At the PBEsol on HSE06 geometries level, Li on Ga's site next to Mg on Ga's site in wurtzite GaN (P63mc) (charge -1, spin 1, about Cs symmetry, nucleus: Ga with 4 N at 1.92 to 1.96 Å, 5.13 Å from the atom with the most spin) shows a ⁶⁹Ga quadrupolar coupling constant C_Q of 8.40 MHz and a net spin within the atom's Voronoi cell of 0.001 electrons. At the rev-vdW-DF2 level, the band of the twist of CH2 bonded to C and N (mixed with the rock of CH3 bonded to C; the lower in wavenumber of 2 such; one mode per cell) at the reacting site before the step O-H* + O-SiH2(NEt2)* → (O)2SiH2* + HNEt2 (earlier: SiH2(NEt2)2 binds at O-H and loses NEt2 as HNEt2) on a-InGaZnO4 (6.9 OH/nm²) (1.2 nm² cell) (remark: such values missed their lab check in r2SCAN+rVV10; one small patch, and a learned potential made the glass) shows a band position (harmonic approximation) of 1277 1/cm. At the HSE06 ΔSCF on r2SCAN+rVV10 geometries level, a surface In atom (bonded to 5 O, and to N of the adsorbate; 1.3 Å below the adsorbate-free surface's top heavy atom) beside the adsorbed product of the step O-H* + SiH2(NEt2)2 → O-SiH2(NEt2)* + HNEt2 on hydroxylated bixbyite In2O3(111), with 3.4 bridging OH per nm² (coverage 0.56 per nm²) (remark: its lab check passed, but had no case like this; its calibration, in a metal, may not carry over; the product may have lower forms) shows an In 3d5/2 core-level binding energy (CLBE, from the surface's pre-adsorption vacuum level, aligned to one measured peak) of 448.47 eV. According to r²SCAN, solute V atoms in TiSi2 (Fddd) (rich limits set by the pure elements or spontaneous vacancies, ignoring other compounds) (remark: not checked against measurements) has an activation energy for interstitial diffusion at equilibrium under Ti-rich conditions, referenced to the most stable site of 2.82 eV and an activation energy for interstitial diffusion at equilibrium under Si-rich conditions, referenced to the most stable site of 4.41 eV.